First-principles data

According to r²SCAN+rVV10, the reaction Al-N + H2 → Al-H + H-N of one molecule with one Al-N bond in AlN in the amorphous state (at one 1.97 Å bond picked as typical, with the attacked Al bonded to 4 N, and the leaving N to 4 Al at angles of 89°, 107° and 112° to the bond, in the product) (remark: a learned potential made the glass; other bonds change too) has an interatomic distance from the attacked Al center to the leaving-group N of 3.01 angstrom, a distance of the molecule's attacking hydrogen atom from the attacked aluminum atom of 1.66 angstrom, a d(H_attacking–H_transferred) of 3.14 angstrom and an internuclear distance r from the migrating H to the leaving-group N of 1.03 angstrom.